Within PBEsol, L12 TaRh3 (remark: not checked against measurements) is found to have a product of bulk resistivity and electron mean free path, ρ₀λ, for constant mean free path of 9.69 ×10⁻¹⁶ Ω m².

Within HSE06, Ta3AlC2 (P6_3/mmc, no. 194) (relaxed using the r2SCAN functional) (remark: this method found a gap on its coarse mesh, which may be false) is found to have a ρ₀λ product along a (constant mean free path approximation) of 80.4 ×10⁻¹⁶ Ω m², a ρ₀λ product along c (constant mean free path approximation) of 105 ×10⁻¹⁶ Ω m² and a ratio λ/⟨σ⟩ of mean free path to direction-averaged conductivity (constant λ) of 87.3 ×10⁻¹⁶ Ω m².

Within RPBE, YNi4B (P6/mmm) (remark: not checked against measurements) is found to have a ρ₀λ product along a (constant mean free path approximation) of 26.1 ×10⁻¹⁶ Ω m², a ρ₀λ product along c (constant mean free path approximation) of 9.77 ×10⁻¹⁶ Ω m² and a direction-averaged ρ₀λ product (constant mean free path approximation) of 16.8 ×10⁻¹⁶ Ω m².

Within HSE06, ScNi2Si2 (I4/mmm) (r2SCAN structure) is found to have a ρ₀λ product along a (constant mean free path approximation) of 11.8 ×10⁻¹⁶ Ω m², a ρ₀λ product along c (constant mean free path approximation) of 6.25 ×10⁻¹⁶ Ω m² and a ratio λ/⟨σ⟩ of mean free path to direction-averaged conductivity (constant λ) of 9.12 ×10⁻¹⁶ Ω m².

Within HSE06, Na2PdH2 (I4/mmm, no. 139) (relaxed using the r2SCAN functional) is found to have a ρ₀λ product along a (constant mean free path approximation) of 74.7 ×10⁻¹⁶ Ω m², a ρ₀λ product along c (constant mean free path approximation) of 737 ×10⁻¹⁶ Ω m² and a ratio λ/⟨σ⟩ of mean free path to direction-averaged conductivity (constant λ) of 107 ×10⁻¹⁶ Ω m².

cubic Laves phase Al2Y (relaxed using the r2SCAN functional) was studied in PBEsol, where its product of bulk resistivity and electron mean free path, ρ₀λ, for constant mean free path equals 17.0 ×10⁻¹⁶ Ω m².

Within HSE06, YRh2Ge2 (I4/mmm, no. 139) (relaxed using the r2SCAN functional) is found to have a ρ₀λ product along a (constant mean free path approximation) of 23.1 ×10⁻¹⁶ Ω m², a ρ₀λ product along c (constant mean free path approximation) of 11.7 ×10⁻¹⁶ Ω m² and a ratio λ/⟨σ⟩ of mean free path to direction-averaged conductivity (constant λ) of 17.4 ×10⁻¹⁶ Ω m².

Within PBEsol, TiRh3 (Pm-3m) (r2SCAN structure) is found to have a product of bulk resistivity and electron mean free path, ρ₀λ, for constant mean free path of 6.95 ×10⁻¹⁶ Ω m².

Within LAK, TiNi2Cu (Pmmn, no. 59) (in the setting with a < b) (remark: not checked against measurements) is found to have a ρ₀λ product along a (constant mean free path approximation) of 9.09 ×10⁻¹⁶ Ω m², a ρλ along the b axis at constant λ of 10.3 ×10⁻¹⁶ Ω m², a ρ₀λ product along c (constant mean free path approximation) of 22.0 ×10⁻¹⁶ Ω m² and a direction-averaged ρ₀λ product (constant mean free path approximation) of 11.9 ×10⁻¹⁶ Ω m².

Within PBEsol, rhodium silicide (Pnma, no. 62) (r2SCAN-optimized geometry with lattice parameters b < a < c) is found to have a ρ₀λ product along a (constant mean free path approximation) of 105 ×10⁻¹⁶ Ω m², a ρλ along the b axis at constant λ of 15.8 ×10⁻¹⁶ Ω m², a ρ₀λ product along c (constant mean free path approximation) of 31.0 ×10⁻¹⁶ Ω m² and a ratio λ/⟨σ⟩ of mean free path to direction-averaged conductivity (constant λ) of 28.6 ×10⁻¹⁶ Ω m².

LiNi2P2 (I4/mmm, no. 139) (relaxed using the r2SCAN functional) was studied in HSE06, where its ρ₀λ product along a (constant mean free path approximation) equals 10.8 ×10⁻¹⁶ Ω m², its ρ₀λ product along c (constant mean free path approximation) equals 12.4 ×10⁻¹⁶ Ω m² and its ratio λ/⟨σ⟩ of mean free path to direction-averaged conductivity (constant λ) equals 11.3 ×10⁻¹⁶ Ω m².

Within r2SCAN, BaPd2P2 (P4/mmm) (r2SCAN structure) is found to have a ρ₀λ product along a (constant mean free path approximation) of 18.4 ×10⁻¹⁶ Ω m², a ρ₀λ product along c (constant mean free path approximation) of 37.5 ×10⁻¹⁶ Ω m² and a ratio λ/⟨σ⟩ of mean free path to direction-averaged conductivity (constant λ) of 22.2 ×10⁻¹⁶ Ω m².